crystal & space group & system & observed & functional & remark & work function φ [eV] \\
\hline
RhPt3 intermetallic & Pm-3m & (111) face, film thickness 6.7 Å & - & v2-sregTM & - & 5.61 \\
manganese cobalt oxide Mn2CoO6 & - & Mn-site Fe in a sheet, dopant: Fe, 16.7% & - & DFT-r2SCAN & not the ground state; doubtful & 7.81 \\
BaSr2Pd & Cmcm & (001) surface, 5.2 Å film & - & HSE12s & - & 2.35 \\
RhGa4 intermetallic & P-42_1c & (001) face, film thickness 13.0 Å & - & SCAN & - & 4.60 \\
La4As2TeS & Imma & (110) surface, 15.3 Å film & - & BLYP & - & 2.32 \\
zirconium telluride ZrTe2 & P6_3mc & nanosheet, 2 monolayers & - & rev-vdW-DF2 & doubtful: the result may have an error that comes from the set-up or the analysis & 5.07 \\
indium bismuth telluride In2BiTe & Cmcm & (001) face, film thickness 9.2 Å & - & WC & - & 4.17 \\
Ni6Cu5Al & Immm & (001) surface, 5.3 Å film & - & vdW-DF2 & - & 5.22 \\
MoRh2Al intermetallic & P4/mmm & (110) face, film thickness 4.0 Å & - & r2SCAN+D3(BJ)+SOC & - & 4.71 \\
(11-20)-oriented Nb4B2SnAs surface & P-6m2 & film thickness 8.3 Å & - & DFT-HSE06 & - & 3.85 \\
Ta2Pt4Ni3 intermetallic & C2/m & (001) face, film thickness 7.5 Å & - & SG4 & - & 4.79 \\
AuBi intermetallic & - & (110)-oriented slab, approx. thickness 10 Å, Ag instead of the outermost Au & - & HISS+SOC & - & 4.18 \\
strontium nickel germanide SrNi2Ge2 & I4/mmm & (101) face, film thickness 7.6 Å & - & r2SCAN+rVV10 & - & 4.34 \\
lanthanum gallium silicide La3GaSi & P2_1/m & (010) face, film thickness 9.7 Å & - & DFT-PBEsol & - & 3.14 \\
Sc6Zn5Sn & - & (010) film, about 7 Å thick ({110} on the underlying cubic axes), with Mg for the outermost Sc & - & DFT-PBEsol & - & 4.01 \\
yttrium iridium silicide Y2IrSi2 & C2/m & (010) face, film thickness 6.3 Å & - & DFT-HSE06 & - & 3.78 \\
palladium tin selenide Pd2SnSe3 & P-3m1 & (0001) face, film thickness 10.0 Å & - & DFT-PBEsol & - & 4.62 \\
yttrium tin selenide Y5SnSe4 & I4/m & (100) face, film thickness 9.2 Å & - & DFT-r2SCAN & - & 2.86 \\
(0001)-oriented Hg surface & P6_3/mmc & film thickness 13.3 Å & Hg (solid, R-3m): work function 4.49 eV (83 to 234 K, photoelectric threshold) & HISS & doubtful & 4.47 \\
CoCu3In6 & P3m1 & (11-20) surface, 4.5 Å film & - & DFT-HSE06 & doubtful & 4.23 \\
IrCo3Ni & R3m & (11-20) surface, 7.7 Å film & - & DFT (LDA) & - & 4.44 \\
calcium gallium silicide Ca2GaSi & Amm2 & (010) face, film thickness 13.2 Å & - & DFT-r2SCAN & - & 3.38 \\
YbFe2Ge2 & I4/mmm & (100) surface, 7.7 Å film & - & DFT-r2SCAN & doubtful & 3.99 \\
La3Rh2CuIn3 intermetallic & P-62m & (10-10) face, film thickness 6.5 Å & - & vdW-DF2 & - & 3.19 \\
yttrium platinum gallium germanide YPt2GaGe & P4/nmm & (100) face, film thickness 8.3 Å & - & DFT-PBEsol & - & 4.25 \\
CaCuAl intermetallic & Pnma & (100) face, film thickness 3.5 Å & - & DFT-PBEsol & - & 3.14 \\
CoNiB & Fdd2 & (010) surface, 4.6 Å film & - & DFT-r2SCAN & doubtful & 5.24 \\
YNiAl3 intermetallic & Pnma & (010) face, film thickness 8.0 Å & - & DFT (LDA) & - & 4.19 \\
AgInSn intermetallic & R3m & (11-20) face, film thickness 5.0 Å & - & r2SCAN+SOC & - & 4.08 \\
TiGa & I41/amd & (001) surface, 19.2 Å film & - & DFT (LDA) & - & 3.92 \\
PtSi & - & (101) film, about 8 Å thick & - & DFT-HSE06 & - & 4.70 \\
NiAgCu2 intermetallic & R3m & (11-20) face, film thickness 5.3 Å & - & HISS & doubtful & 4.13 \\